| Crystal | System | Functional | Remark | Ionisation energy (mean of both faces) [eV] | Electron affinity (mean of both faces) [eV] | Calculated band gap (counting any surface states) [eV] |
|---|---|---|---|---|---|---|
| vacuum-separated Hf0.5Zr0.5O2 (100) slab containing 16 cation planes and constructed from the tetragonal structure (space group P42/nmc) | pristine surface, alternating planes of hafnium and zirconium, indexed using lattice parameters 3.6, 3.6 and 5.2 Å | one-shot HSE06 on r²SCAN+rVV10 orbitals and geometries | not checked against measurements; the k-mesh can miss a band edge | 6.63 | 1.46 | 5.17 |
| freestanding (100)-oriented HfO2 thin film 5 cation layers thick, cut from the ferroelectric orthorhombic Pca2_1 phase | polar axis along c, clean surfaces | r²SCAN+rVV10 | not checked against measurements; the k-mesh can miss a band edge | 7.66 | 3.36 | 4.30 |
| slab model of the monoclinic ZrO2 (001) surface (P21/c, free-standing, 6 cation layers) | oxygen replaced with nitrogen on both faces, 1 × (3 out, 2 in) per face per 27 Å² cell | HSE06 on r²SCAN+rVV10 geometries | not checked against measurements; the k-mesh can miss a band edge | 7.31 | 3.07 | 4.23 |